First-principles data

1. PbSn3S8 [No. 89]: SOGGA (remark: doubtful: it includes the strain energy of another functional's geometry) energy of mixing from PbS2 and SnS2 in the I4/mcm structure 1.030 meV/atom
2. Pb3SnS8 [No. 89]: r2SCAN (remark: doubtful: the cell and its end members may not have kept one structure) energy of mixing from PbS2 and SnS2 in the I4/mcm structure 0.869 meV/atom